According to PET-MAD-S 1.6 (machine-learned potential), rhombohedral LuScSe2 in No. 160 has a volume per atom of 21.3 Å³ per atom.
According to PBEsol, tetragonal Cu2Se in No. 96 (remark: without LO-TO splitting) has a highest-frequency Γ mode without LO–TO splitting of 251 cm⁻¹.
At the r2SCAN level, tetragonal In4GaAs4Sb in No. 119 (-0.75% biaxial strain in the (001) plane) shows an a-axis length of 4.289 angstrom, a length of lattice vector c of 30.83 angstrom, a D_calc of 5.566 g/cm3, a mean NN distance of 2.617 angstrom, a distance from gallium to the closest atom in its first coordination shell of 2.518 angstrom and a largest Ga–ligand distance in the first coordination shell of 2.518 angstrom.
At the vdW-DF3-opt2 level, tetragonal Y2ZrZn in No. 99 shows a ΔHf of -0.12 eV per atom.